Calculated properties

crystal, symmetry, system, method, remark, result
Zn2MnSrBaAs2O2, I4mm, biaxially strained by -0.5% in the (001) plane, r²SCAN, -, net spin moment 0.54 μ_B/atom
Hg3Zn3Se4Te2, P3m1, +1% biaxial strain in the (0001) plane, r²SCAN, -, "strain energy per atom 1.453 meV atom⁻¹; average in-plane normal stress (+ tensile, − compressive) 0.859 GPa"
TaSnTiS6, P3m1, +0.5% [11-20] uniaxial strain, r2SCAN+D3(BJ), -, cell length a 3.482 Å; lattice parameter c 17.54 Å; density 4.851 g/cm³; mean NN distance 2.480 Å; minimum first-shell coordination distance d_min of Ti 2.432 Å; distance from titanium to the furthest atom in its first coordination sphere 2.441 Å
BiAg2ScS4, P2/m, -, r²SCAN, doubtful, electron effective mass m* 0.24 m_e
SnZrSe4, -, "sheet, biaxially strained in plane by +0.5%", r²SCAN, -, mean NN distance 2.699 Å; thickness between the outermost atoms 3.134 Å; minimum first-shell coordination distance d_min of Zr 2.697 Å; distance from zirconium to the furthest atom in its first coordination sphere 2.754 Å
Pb2Sn4CdHgTe8, Fmmm, -, r²SCAN, -, theoretical band-gap energy 0.00 eV
CoRuIrMgC, Pmmm, -, MACE-MPA-0 (machine-learned potential), -, formation enthalpy -0.07 eV per atom
YSc3In2N6, Amm2, -2.4% biaxial strain in the (001) plane, PET-OMAD-S (machine-learned potential), -, average volume per atom 11.9 A^3/atom
VHfTi2N4, R3m, -, mBEEF, -, average volume per atom 9.7 A^3/atom
InV2Hf, P4/mmm, with the lattice vectors of HfZr2In, OFR2, doubtful, average electron speed at the Fermi level 2.123 10⁵ m/s
ZrBi3LiNa2S8, C2/m, -, PET-OMat-S (machine-learned potential), -, "VRH shear modulus G 24.97 GPa; Young's modulus (Voigt–Reuss–Hill average) 61.27 GPa; Voigt-Reuss-Hill Poisson ratio ν_VRH 0.227; polycrystalline longitudinal elastic wave velocity v_l 3.909 km/s; speed of sound (shear waves, polycrystal) 2.324 km/s; Debye characteristic temperature from elastic data 263.4 K"
SnCd4Se2Te3, Imm2, -, GAM, -, density of electronic states g(E) within roughly 0.2 eV on either side of the Fermi level 0.174 states/eV per atom
NiBaSe2O8, R-3, -, HSE, doubtful: the result may have an error that comes from the set-up or the analysis, strong-absorption onset (α = 10 μm⁻¹) 7.012 eV; optical reflectivity at a wavelength of 589 nm 7.655 %; refractive index at a wavelength of 589 nm 1.765; refractive index at a wavelength of 193 nm 2.063; extinction coefficient κ (λ = 193 nm) 0.015
NiAg2Cu2Ir2, P1, Cm order with 82% unlike pairs, GGA-PBEsol, -, average volume per atom 13.5 A^3/atom
ScLaO2Se, Cmcm, +1.2% [100] uniaxial strain, HSE, -, average volume per atom 18.1 A^3/atom
NbTi3C3, Cmcm, -, GGA-PBEsol, -, Debye characteristic temperature from elastic data 734.4 K